KHI2 (I4/mcm), biaxially strained by +3% in the (001) plane / PBEsol / min. optical phonon freq. at Γ (imag. as negative) 26.80 1/cm / mean clamped-ion dielectric constant 3.557 / long-wavelength index of refraction (isotropic average) 1.886 / linear birefringence (e-ray index minus o-ray index) -0.281
La2AuCu (Pm) / PBEsol / min. optical phonon freq. at Γ (imag. as negative) 63.93 1/cm / dimensionless electron–phonon coupling λ_el-ph 0.718 / electron mean free path at room temperature 3.257 nm